## 3C-silicon carbide, calcium on the silicon site
DD-RSH-CAM results
shortest Ca–C separation, defect charge +2: 2.27 angstrom
Ca dopant offset from the lattice site at q = +2: 0.01 angstrom
shortest Ca–C separation, defect charge +1: 2.25 angstrom
Ca dopant offset from the lattice site at q = +1: 0.01 angstrom
shortest Ca–C separation, defect charge 0: 2.24 angstrom
Ca dopant offset from the lattice site at q = 0: 0.18 angstrom